Calculated properties

a 3-atom Au cluster on the bare RuO₂(110) surface (most stable cluster geometry obtained, surface reaction not included) was studied in PBEsol (remark: the same calculation in r2SCAN+rVV10 missed its lab check; the slab's magnetism may be an artefact), where its energy released per atom when isolated adatoms aggregate into the cluster (positive if exothermic) equals 0.89 eV, its adatom detachment energy (one atom, final state an isolated adatom) equals 1.01 eV, its energy per atom relative to the bulk metal equals 0.96 eV and its mean adsorption energy per atom relative to free atoms (positive = exothermic) equals 2.78 eV.
Within r2SCAN ΔSCF on r2SCAN+rVV10 geometries, a surface Co atom (bonded to 9 Co, and to Cl of the adsorbate; 0.1 Å above the adsorbate-free surface's top heavy atom; one of 10 alike) beside reacted GeCl4 (split into Ge (on Co) and 4 × Cl (on Co)) on bare Co(0001) (coverage 1.19 per nm²) (remark: its lab check passed, but had no case like this; its calibration, in a metal, may not carry over; other products may be lower; about the mean of a spin-split line) is found to have a Co 2p3/2 BE (vs. E_F, one-point calibration to experiment) of 778.29 eV.
Randomly placed Cl atoms on Ru sites in Ru [P63/mmc] (3.1 per 100 lattice sites) was studied in PBEsol, where its electronic density of states at the Fermi energy, N(E_F) equals 0.82 states/(eV atom).
A C atom (bonded to 3 H and N; one of 4 alike) of intact adsorbed SiMe2(NMe2)2 on hydroxylated anatase TiO₂ (001) facet with 4.7 singly coordinated OH groups per nm² (adsorbed at an areal density of 0.78/nm²) was studied in r2SCAN ΔSCF on r2SCAN+rVV10 geometries (remark: its lab check passed, but had no case like this; the real surface's full reconstruction is left out; at best metastable, as a reacted form is lower), where its C 1s binding energy (referenced to the vacuum level of the adsorbate-free surface, calibrated to one measured line) equals 290.51 eV.
Within r2SCAN, an O atom (bonded to 2 Ga and 1 Zn; 3.66 Å from the defect) at an O vacancy holding two H (charge 0; as two H on metals; the missing O was bonded to 3 Ga; nearest metals Ga at 2.1 Å, Ga at 2.3 Å, Ga at 2.9 Å, Zn at 3.0 Å and Ga at 3.2 Å) in amorphous phase of In-Ga-Zn-O with 1:4:1 cation stoichiometry (remark: such values missed their lab check; a learned potential made the glass; includes a lasting rearrangement of the glass) is found to have a ¹⁷O quadrupole coupling constant (C_Q) of 5.80 MHz and an asymmetry parameter of the nuclear quadrupole interaction of 0.58.
Within DD-PBE0 on HSE06 geometries, a nearest-neighbor Mg_Al–Zr_Al pair in α-aluminum oxide [R3̄c, No. 167] (charge +1, spin 1/2, about C1 symmetry, nucleus: Al with 6 O at 1.85 to 1.95 Å, 3.28 Å from the atom with the most spin) (remark: the isotropic part lacks core polarization) is found to have an a_iso(²⁷Al) of -8.81 MHz and an axial part b of the aluminum-27 hyperfine interaction (A∥ = A_iso + 2b) of 0.59 MHz.
Within HSE06, a near-interface Si dangling bond with three O neighbours in SiO₂/Si(001) (model 2) (2.6 Å into the amorphous SiO2 from interface 1, total charge +1, reaction: Si-H → bare Si + H on a nearby anion) (remark: one path at one site in one model; the products have a lower arrangement; this method missed its lab check) is found to have a final-state energy vs. neutral passivated site plus a hole at E_V of Si of 3.01 eV.
Within r2SCAN-D4/SMD//B3LYP-D4, the aqueous cleavage of the Mo-O bond of MoO2(OH)-OMoO2OH (a cluster model of MoO3) by water (1 further explicit water, in pure water, hydrolysis) (remark: this method missed its lab check; the change with temperature is unreliable; the metal has fewer neighbors than in many solids, so may react far more easily than its film; the metal may hold too few waters; ωB97M-V's barriers on metals are below measured ones; forms with a further bridge, which can be much lower, were left out) is found to have a log10(k_Eyring/s⁻¹) per bond at 80 °C in pure water of 8.8 and a log10(k_Eyring/s⁻¹) per bond at 160 °C in pure water of 8.0.